Calculated properties

alpha-yttrium dicarbide, point defect $\mathrm{Zr_{Y}}$, 1-in-8 replacement; r2SCAN meta-GGA; unit-cell parameter a: 3.642 Å; unit cell dimension c: 6.143 Å; average distance from the impurity site to the 10 nearest atoms: 2.540 Å; ΔV/V (per-atom volumes): -2.518 %
trigonal LiPdO$_6$Cl (P312); DFT (PBE); unit-cell parameter a: 4.877 Å; unit cell dimension c: 4.726 Å